clean Si(001)-2×1, band of the Si-H stretch of SiH bonded to two Cl and Ge (one mode per cell) at the reacting site after the step SiH2Cl2(g) → SiHCl2* + H* (at neighbouring atoms of two dimers in one row (bare Ge and bare Ge)), 2.4 nm² cell by rev-vdW-DF2 (remark: the product may have lower forms) -> harmonic wavenumber 2150 cm-1
α-cristobalite SiO2(101) with 4.9 NH2 per nm², band of the antisymmetric C-H stretch of CH3 bonded to N (the lower in wavenumber of 2 such; 3 modes per cell) at the reacting site after the step N-H* + Hf(NEtMe)4 → N-Hf(NEtMe)3* + HNEtMe, 1.6 nm² cell by rev-vdW-DF2 (remark: such values missed their lab check in r2SCAN+rVV10; one of several forms of this termination; the product may have lower forms) -> ω_harm (intensity-weighted mean) 2880 cm-1
cubic scandium(III) oxide (Ia-3), N_O-Mg_Sc associate, charge +2, C1 symmetry, local vibrational mode: the only one, mainly a stretch of O-N by PBEsol at r2SCAN's lattice (remark: its lab check passed, but had no case like this) -> harmonic wavenumber 1386 cm-1
hydroxylated cubic bixbyite In2O3(111) at a bridging OH coverage of 3.4 per nm², band of the Hf-O stretch of O bonded to Hf and three In (mixed with the skeletal bend at In bonded to six O; one mode per cell) at the reacting site after the step O-H* + HfCl4 → O-HfCl3* + HCl, 1.8 nm² surface cell by rev-vdW-DF2 (remark: such values missed their lab check in r2SCAN+rVV10; noisy force constants; the product may have lower forms) -> harmonic wavenumber 665 cm-1
β-Si3N4(0001) with 6.0 NH2 and 6.0 NH per nm², band of the wag of NH2 bonded to N (mixed with the N-N stretch of NH2 bonded to N; one mode per cell) at the reacting site after the step N-MoF5* + N2H4 → N-MoF4(NHNH2)* + HF (earlier: MoF6 binds at N-H and loses F as HF; one surface proton had also moved), 1.5 nm² cell by DFT (PBEsol) (remark: such values missed their lab check in r2SCAN+rVV10; the product may have lower forms) -> harmonic wavenumber 843 cm-1
hafnon (hafnium orthosilicate), B_Si defect, charge -1, D2d symmetry, local vibrational mode: the highest of 3, in a phonon gap by DFT (r2SCAN) (remark: its lab check passed, but had no case like this) -> harmonic wavenumber 817 cm-1, mode wavenumber in the harmonic approximation (defect B as B-10 rather than B-11) 847 cm-1
hydroxylated monoclinic HfO2(-111), with 2.3 terminal OH and 2.3 bridging OH per nm², band of the bend of OH bonded to two Hf (the 3rd highest in wavenumber of 3 such; one mode per cell) at the reacting site after the step O-H* + MoO2Cl2 → O-MoO2Cl* + HCl, 1.3 nm² cell by rev-vdW-DF2 (remark: such values missed their lab check in r2SCAN+rVV10; the product may have lower forms) -> harmonic wavenumber 592 cm-1
a-Al2O3 with 7.2 surface OH sites per nm², band of the bend of OH bonded to two Al (the highest in wavenumber of 6 such; one mode per cell), 1.1 nm² surface cell by rev-vdW-DF2 (remark: such values missed their lab check in r2SCAN+rVV10; one small patch, and a learned potential made the glass) -> harmonic wavenumber 1094 cm-1
wurtzite aluminium nitride (P6_3mc), N_i defect, charge +1, Cs symmetry, local vibrational mode: the only one, mainly a stretch of N-N by PBEsol at r2SCAN's lattice -> harmonic wavenumber 1483 cm-1
GaN(0001), with OH on three in four of the top Ga atoms and H2O on the rest, band of the wag of OH2 bonded to Ga (mixed with the bend of OH bonded to Ga; the lower in wavenumber of 2 such; one mode per cell), 1.0 nm² cell by r2SCAN+rVV10 (remark: the slab has an unscreened polarization field) -> harmonic wavenumber 1008 cm-1, harmonic frequency ω of the deuterated analog (D for H) 744 cm-1
4H-carborundum (P6_3mc), Ge_Si-C_Si associate, 4H polytype, charge 0, Cs symmetry, local vibrational mode: the 2nd highest of 4, mainly a stretch of C-C, in a phonon gap by RPBE at r2SCAN's lattice (remark: its lab check passed, but had no case like this) -> harmonic wavenumber 704 cm-1
InGaZnO4 (indium gallium zinc oxide) (P2/m), Zn_Ga-Si_Ga associate, Ga and Zn ordered in rows, charge 0, C1 symmetry, local vibrational mode: the highest of 4 by DFT (r2SCAN) (remark: its lab check passed, but had no case like this) -> harmonic wavenumber 912 cm-1, harmonic LVM frequency ω with ³⁰Si instead of ²⁸Si as the defect Si atom 899 cm-1, harmonic LVM frequency with one ¹⁶O located 1.63 Å from the defect Si replaced by ¹⁸O 897 cm-1